DFT results

In3ScO6 in R3, No. 146 / SevenNet-l3i5+D3(BJ) (machine-learned potential) / G_Hill: 62.40 GPa / Young's modulus (Voigt–Reuss–Hill average): 166.0 GPa / elastic stiffness coefficient c11: 269.2 GPa / elastic stiffness coefficient c12: 144.4 GPa / elastic stiffness coefficient c13: 112.4 GPa / elastic stiffness coefficient c33: 208.6 GPa
Ga4AlN5 in R3m, No. 160 / GFN1-xTB (tight binding) / G_Hill: 53.81 GPa / Young's modulus (Voigt–Reuss–Hill average): 136.4 GPa / elastic stiffness coefficient c11: 178.8 GPa / elastic stiffness coefficient c12: 62.26 GPa / elastic stiffness coefficient c13: 51.80 GPa / elastic stiffness coefficient c33: 189.5 GPa
LiAg in Pm-3m, No. 221, in the unit cell of ScAg / PET-OMat-S (machine-learned potential) / G_Hill: 5.55 GPa / Young's modulus (Voigt–Reuss–Hill average): 14.39 GPa / elastic stiffness coefficient c11: 12.80 GPa / elastic stiffness coefficient c12: 11.24 GPa / elastic stiffness coefficient c44: 14.96 GPa / isotropic Poisson ratio (VRH): 0.296
In3PAsSb in P3m1, No. 156 / PET-MAD-S 1.6 (machine-learned potential) / G_Hill: 24.09 GPa / Young's modulus (Voigt–Reuss–Hill average): 62.78 GPa / elastic stiffness coefficient c11: 87.92 GPa / elastic stiffness coefficient c12: 36.73 GPa / elastic stiffness coefficient c13: 31.99 GPa / elastic stiffness coefficient c33: 101.0 GPa